According to DFT (PBEsol), anatase TiO2 co-doped with 1 La substituting for Ti and 1 interstitial H per 8 formula units (most stable of the configurations tested, unstressed, P1 space group, axes in the ideal anatase setting with a ≤ b) (remark: the same calculation in PBEsol on the r2SCAN+rVV10 structure missed its lab check) has an ion-clamped dielectric constant in the a direction of 6.26, a b-axis optical permittivity of 5.88 and an electronic (ion-clamped) permittivity along c of 5.73.